Crystal	Symmetry	System	Theory	Remark	Result
B3 AlAs	-	complex of an As monovacancy and As-site C (V_As–C_As), charge +2, atom: As with 4 Al at 2.39 to 2.50 Å, 4.1 Å from the defect	r²SCAN	-	Bader charge of As (ground state) -1.99 e; change in the Bader charge of As (from the perfect crystal) 0.00 e
α-GaN	-	complex of Ga-site Zn and N-site As (Zn_Ga–As_N), charge +1, atom: As with 3 Ga at 2.30 Å and 1 Zn at 2.35 Å, part of the defect	r²SCAN	the ground state's spin is unsure	Bader charge of As (ground state) -0.55 e
CuAu-I ordered InGaAs2	P-4m2	Pd on Ga's site, In and Ga in alternate (001) planes (the real alloy is mostly random), charge +1, atom: As with 1 Pd at 2.47 Å, 1 Ga at 2.49 Å and 2 In at 2.64 to 2.65 Å, 2.5 Å from the defect	r²SCAN	-	Bader charge of As (ground state) -0.44 e
zinc-blende GaAs	F-43m	Mg on Ga's site next to interstitial H, charge 0, atom: As with 3 Ga at 2.42 to 2.43 Å and 1 Mg at 2.48 Å, 2.5 Å from the defect	r²SCAN	-	Bader charge of As (ground state) -0.99 e; change in the Bader charge of As (from the perfect crystal) -0.32 e
monoclinic HfO2(-111) fluorinated to 18.3 F atoms/nm²	-	As atom (bonded to 3 H, and to Hf of the surface) of intact adsorbed AsH3, coverage 0.76 per nm²	r²SCAN on r²SCAN+rVV10 geometries	the surface is metastable, as it has a lower form; a bond of the surface opens	Bader charge of As (ground state) 0.70 e; Bader charge of As (with the core hole, counting its charge) 0.53 e; adsorbate's gain of Bader electrons with the core hole (which overstates the charge transfer) 0.17